Crystal, Space group, Theory, Remark, Result
NbNO, I41md, r²SCAN, doubtful: two programs disagree under PBEsol, C11 436.1 GPa; polycrystalline Poisson's ratio ν (Hill average) 0.354; isotropic aggregate VP 7.399 km/s
AuRhNb, I4mm, PBEsol, doubtful: the cell is unstable against strain in DFT, C11 246.8 GPa; C12 262.7 GPa; C13 155.4 GPa; C33 333.7 GPa; C44 77.90 GPa
In4CuPd, P4/mmm, r²SCAN, -, C11 121.9 GPa; C12 53.06 GPa; C13 57.42 GPa; C33 132.9 GPa
ZnTl2F4, I4/mmm, PET-MAD-S 1.6 (machine-learned potential), -, C11 75.73 GPa; C12 30.80 GPa; C13 28.98 GPa; C33 62.53 GPa; C44 -0.57 GPa
Ga2Ru2Sc, P4/mbm, PBEsol, doubtful: the cell is unstable against strain in DFT, C11 188.8 GPa; C12 238.5 GPa; C13 105.9 GPa; C33 331.6 GPa; C44 91.09 GPa
Bi3SnAu3, R-3, MACE-MPA-0 (machine-learned potential), -, C11 60.67 GPa; C12 61.77 GPa; C13 41.68 GPa; C33 55.27 GPa; C44 2.05 GPa
SnInAu2, R3m, PET-OMat-S (machine-learned potential), -, C11 62.72 GPa; C12 63.43 GPa; C13 64.50 GPa; C33 77.58 GPa; C44 21.60 GPa
SnCoIrSc, F-43m, SevenNet-l3i5 (machine-learned potential), -, C11 166.3 GPa; C12 169.8 GPa; C44 58.89 GPa
FeTlK2O4, I-4, PBEsol, not the ground state, C11 103.9 GPa; C12 38.39 GPa; C13 40.00 GPa; C33 36.23 GPa; C44 21.91 GPa; largest single-site spin moment (m_max) 3.739 μB
Al4In3AuBa2, P-4m2, PET-OMat-S (machine-learned potential), -, C11 69.14 GPa; C12 19.13 GPa; C13 38.98 GPa; C33 76.99 GPa; C44 -13.72 GPa
SrLaBiZrO6, R3, PBEsol, -, C11 192.4 GPa; C12 112.3 GPa; C13 53.51 GPa; C33 92.76 GPa; C44 36.46 GPa; maximum phonon frequency at Γ (simulation cell) 618.8 cm-1
Bi2Zn2Ba, I4/mmm, SevenNet-l3i5 (machine-learned potential), -, C11 36.83 GPa; C12 35.61 GPa; C13 35.22 GPa; C33 54.82 GPa; C44 10.33 GPa
Au4Y2Mg3, P-3m1, PET-OMAD-S (machine-learned potential), -, C11 124.7 GPa; C12 62.43 GPa; C13 63.12 GPa; C33 84.61 GPa; C44 6.29 GPa
CsYSnCl6, P312, SevenNet-0 (machine-learned potential), -, C11 16.07 GPa; C12 17.42 GPa; C13 8.19 GPa; C33 9.77 GPa; C44 4.07 GPa
Ba2Pt2Al, R-3m, SevenNet-0 (machine-learned potential), -, C11 67.37 GPa; C12 30.23 GPa; C13 -0.05 GPa; C33 0.06 GPa; C44 -0.02 GPa
MgPtZn, F-43m, r²SCAN, -, C11 126.9 GPa; C12 78.16 GPa
BiAgSTe, P4/nmm, PBEsol, doubtful: the cell is unstable against strain in DFT, C11 80.24 GPa; C12 57.78 GPa; C13 37.72 GPa; C33 50.27 GPa; C44 -47.85 GPa
AlMg3Ba2Ge4, P-4m2, MACE-MPA-0 (machine-learned potential), -, C11 74.32 GPa; C12 25.65 GPa; C13 37.08 GPa; C33 67.57 GPa; C44 -11.16 GPa
CrPdO4, I41md, PBEsol, doubtful: the cell is unstable against strain in DFT, C11 450.4 GPa; C12 53.49 GPa; C13 184.1 GPa; C33 459.8 GPa; C44 111.6 GPa
Ni2RhBa2, R-3m, SevenNet-0 (machine-learned potential), -, C11 100.9 GPa; C12 51.05 GPa; C13 -0.10 GPa; C33 -1.07 GPa; C44 -0.01 GPa
InPt, Pm-3m, SevenNet-l3i5 (machine-learned potential), -, C11 132.5 GPa; C12 141.3 GPa; C44 15.60 GPa
ZnPt2Fe, P4/mmm, SevenNet-0 (machine-learned potential), -, C11 161.2 GPa; C12 163.2 GPa; C13 149.3 GPa; C33 223.5 GPa; C44 44.86 GPa
LaCa2N2, R-3m, PET-OMAD-S (machine-learned potential), -, C11 89.97 GPa; C12 33.04 GPa; C13 0.55 GPa; C33 0.44 GPa; C44 0.14 GPa
WS3, P4/nmm, PBEsol, -, C11 99.55 GPa; C12 53.12 GPa; C13 6.88 GPa; C33 10.38 GPa; C44 -0.60 GPa